crystal & space group & functional & result \\
\hline
intermetallic CaAg$_{2}$Ga$_{3}$ & P6/mmm & PET-MAD-S 1.6 (machine-learned potential) & Voigt–Reuss–Hill shear modulus 30.13 GPa; E$_{Hill}$ 78.88 GPa; stiffness matrix element C11 105.5 GPa; stiffness matrix element C12 45.03 GPa; stiffness matrix element C13 44.47 GPa; stiffness matrix element C33 146.6 GPa \\
Na$_{2}$Ga$_{2}$S$_{3}$Se & C2 & PET-OMAD-S (machine-learned potential) & Voigt–Reuss–Hill shear modulus 10.24 GPa; E$_{Hill}$ 27.76 GPa; Voigt-Reuss-Hill Poisson ratio ν$_{VRH}$ 0.355; isotropic aggregate V$_{P}$ 3.778 km/s; speed of sound (shear waves, polycrystal) 1.789 km/s; Θ$_{D}$ (elastic) 209.6 K \\
KBaSeBr & P4/mmm & PET-OMAD-S (machine-learned potential) & Voigt–Reuss–Hill shear modulus 14.76 GPa; E$_{Hill}$ 36.94 GPa; stiffness matrix element C11 50.06 GPa; stiffness matrix element C12 26.89 GPa; stiffness matrix element C13 4.78 GPa; stiffness matrix element C33 52.43 GPa \\
K$_{2}$YSbTe$_{4}$ & P2/m & PBEsol & Voigt–Reuss–Hill shear modulus 17.22 GPa; E$_{Hill}$ 43.22 GPa; Voigt-Reuss-Hill Poisson ratio ν$_{VRH}$ 0.255; isotropic aggregate V$_{P}$ 3.303 km/s; speed of sound (shear waves, polycrystal) 1.894 km/s \\